WMoCo6 (space group P-6m2), -0.5% biaxial strain in the (0001) plane by PET-OMat-S (machine-learned potential) → strain-induced change in total energy 0.924 meV per atom, direction-averaged in-plane stress σip (positive for tension) -2.616 GPa
ordered Mg₀.₇₅Zn₀.₂₅O (space group Pm-3m, #221), +2% (001) biaxial strain by r²SCAN → strain-induced change in total energy 6.968 meV per atom, direction-averaged in-plane stress σip (positive for tension) 5.985 GPa
fluorite-type nickel disilicide, under uniaxial strain of +3.6% in the [001] direction by PET-OMat-S (machine-learned potential) → strain-induced change in total energy 4.049 meV per atom, uniaxial stress (+ tensile, − compressive) 2.713 GPa
ordered In₀.₅Ga₀.₅P₀.₇₅As₀.₂₅ (space group R3m, #160), +3% (0001) biaxial strain by PBEsol → strain-induced change in total energy 17.02 meV per atom, direction-averaged in-plane stress σip (positive for tension) 3.830 GPa
Mg₂TiSiO₆ (space group R3, #146), under uniaxial strain of -2% in the [1-100] direction by PET-MAD-S 1.6 (machine-learned potential) → strain-induced change in total energy 3.851 meV per atom, uniaxial stress (+ tensile, − compressive) -6.549 GPa
ordered Ge₀.₅Si₀.₅S₂ (space group I-4, #82), under uniaxial strain of +3.6% in the [110] direction by RPBE → strain-induced change in total energy 1.889 meV per atom, uniaxial stress (+ tensile, − compressive) 0.816 GPa
ordered BiBr₁.₅I₁.₅, two-dimensional structure, +1.2% in-plane uniaxial strain perpendicular to the shortest lattice vector by PBE → strain-induced change in total energy 0.237 meV per atom, uniaxial membrane stress (negative in compression) 0.107 N/m
Y₃In₂Al₃N₈ (space group Cm, #8), -0.8% (001) biaxial strain by PBEsol → strain-induced change in total energy 1.923 meV per atom, direction-averaged in-plane stress σip (positive for tension) -3.085 GPa
Ba₂LaNbO₆ (space group C2/m, #12), +1.5% (010) biaxial strain by PBEsol → strain-induced change in total energy 4.597 meV per atom, direction-averaged in-plane stress σip (positive for tension) 3.212 GPa
ZnO (space group F-43m), +1.5% uniaxial strain along [111] by PBEsol → strain-induced change in total energy 1.319 meV per atom, uniaxial stress (+ tensile, − compressive) 2.541 GPa
4H-SiC (space group P63mc), -1.2% biaxial strain in the (0001) plane by PET-OMat-S (machine-learned potential) → strain-induced change in total energy 5.641 meV per atom, direction-averaged in-plane stress σip (positive for tension) -7.347 GPa
WSSe, two-dimensional structure, +3% in-plane uniaxial strain perpendicular to the shortest lattice vector, other dimensions fixed by Stillinger-Weber (force field) → strain-induced change in total energy 10.37 meV per atom, uniaxial membrane stress (negative in compression) 3.646 N/m
Nb₂TiRe (space group P2/m, #10), biaxially strained by +2.4% in the (001) plane, cell otherwise fixed by PET-OMAD-S (machine-learned potential) → strain-induced change in total energy 22.30 meV per atom, direction-averaged in-plane stress σip (positive for tension) 8.745 GPa
half-Heusler HfNiSi, -1.5% (001) biaxial strain by SevenNet-0 (machine-learned potential) → strain-induced change in total energy 5.271 meV per atom, direction-averaged in-plane stress σip (positive for tension) -3.504 GPa
ordered Na₀.₈Li₀.₂Br (space group I4/mmm, #139), uniaxial [001] strain of +1%, laterally clamped by r²SCAN → strain-induced change in total energy 0.364 meV per atom, uniaxial stress (+ tensile, − compressive) 0.451 GPa
AsF₅ (arsenic pentafluoride) (space group I4/m, #87), +1% (001) biaxial strain by rev-vdW-DF2 → strain-induced change in total energy -0.016 meV per atom, direction-averaged in-plane stress σip (positive for tension) 0.196 GPa